{"compound": "post-perovskite CaRhO₃", "method": "DFT-PBEsol", "magnetic moment [μB/atom]": 0.0}
{"compound": "cubic Tm₄MgRu₃", "space_group": "Im3̄m", "method": "DFT-r2SCAN", "remark": "4f moments left out", "magnetic moment [μB/atom]": 0.0}
{"compound": "tetragonal Mg₃Ta₂O₈", "space_group": "I4₁/a", "method": "DFT-HSE06", "magnetic moment [μB/atom]": 0.0}
{"compound": "trigonal Nb₅W₄", "space_group": "P3̄m1", "method": "DFT-r2SCAN", "magnetic moment [μB/atom]": 0.0}